First-principles data

* BiHgBaNa (F4̄3m, cubic), (110) face, thickness t = 5.7 Å: HISS+SOC E_vac − E_CBM 2.3 eV
* CrBa₂O₃F (P4/nmm, tetragonal), (100) face, thickness t = 9.8 Å: DFT-HSE06 E_vac − E_CBM 1.1 eV
* Mg3BN3 (P4/mmm), (110) surface, 4.4 Å film: DFT-r2SCAN E_vac − E_CBM 2.9 eV
* BaSiF₆ (Fm3̄m, cubic), (110) face, thickness t = 12.1 Å: DFT-HSE06 E_vac − E_CBM 2.0 eV
* YWN3 (Cmcm), (001) surface, 12.0 Å film: r2SCAN+rVV10+SOC E_vac − E_CBM 4.9 eV
* Sr2HgGe (Fm-3m), (110) surface, 5.5 Å film: HSEsol+SOC E_vac − E_CBM 2.7 eV
* Al₂SiTe (I4̄2d, tetragonal), (110) face, thickness t = 14.7 Å: DFT (LDA) E_vac − E_CBM 4.6 eV
* ordered InP₀.₄As₀.₂Sb₀.₄ (Imm2, orthorhombic), (100) face, thickness t = 4.4 Å: SG4 E_vac − E_CBM 3.5 eV